DFT results

compound  system  functional  remark  result
reaction Ir(MeCp)(chd)(g) → Ir(s) + chd(g) + 17/18 cyclo[C(CH2)CHCHCHCH](g) + 1/3 CH4(g)  chd: 1,3-cyclohexadiene  optB88-vdW//rev-vdW-DF2  this method missed its lab check, putting depositions too far uphill  electronic reaction energy ΔE$_{r}$ 0.26 eV; reaction free energy at 200 °C with each gas at 1 bar -0.90 eV; reaction free energy at 300 °C with each gas at 1 bar -1.12 eV; reaction free energy at 400 °C with each gas at 1 bar -1.33 eV
gaseous BHCl  name: chlorohydridoboron  ωB97M-V without VV10//ωB97X-D3(BJ)  not checked against measurements  mean static electronic polarisability 4.85 Å³
gas-phase dissociation GaCl2(NEt2)⁻ → GaCl2 + NEt2⁻  -  ωB97M-V//ωB97X-D3(BJ)  not checked against measurements  dissociation energy D_0 3.63 eV
the gas-phase dissociation FeI(CO)4 → Fe(CO)4 + I  -  B2GP-PLYP-D3(BJ)//ωB97X-D3(BJ)  not checked against measurements; a ground state's spin is unsure; spin-contaminated  ΔE$_{diss}$(0 K) 2.36 eV
CsCl-type LaZn  r²SCAN geometry  r2SCAN + SOC + Boltzmann transport with a constant relaxation time  the same calculation in r2SCAN missed its lab check on Hall coefficients for a constant mean free path; the lattice has imaginary phonons at 295 K in one or more functionals  low-field ordinary Hall constant at 295 K (positive if hole-like) -2.82 ×10⁻¹⁰ m³/C
diamond (C)  H$_{\mathrm{C}}$, q = 0, 1 unpaired e⁻, off-site H, n$_{def}$ = 1 × 10²⁰ cm⁻³  r2SCAN + T-matrix and Boltzmann transport  this method missed its lab check; leaves out scattering by the defect's spin or reorientation  ⟨τ$_{ph}$-def⁻¹⟩ at 4 THz 0.56 ns⁻¹; ⟨τ$_{ph}$-def⁻¹⟩ at 6 THz 3.0 ns⁻¹; ⟨τ$_{ph}$-def⁻¹⟩ at 8 THz 11 ns⁻¹; ⟨τ$_{ph}$-def⁻¹⟩ at 12 THz 75 ns⁻¹; ⟨τ$_{ph}$-def⁻¹⟩ at 16 THz 170 ns⁻¹; ⟨τ$_{ph}$-def⁻¹⟩ at 24 THz 110 ns⁻¹
Br-loss channel forming ZrO⁻ in DEA to gaseous ZrOBr  -  CCSD(T)//ωB97X-D3(BJ)  not checked against measurements; some of this molecule's thresholds have a large triples correction  thermochemical reaction threshold ΔE(0 K) 2.87 eV
trisilylamine adsorbed on bare Co(0001)  coverage 1.19 per nm², intact  r2SCAN+rVV10  this method missed its lab check; at best metastable, as a reacted form is lower in r2SCAN+rVV10  adsorbate binding energy E$_{b}$ (more negative = stronger binding) -4.27 eV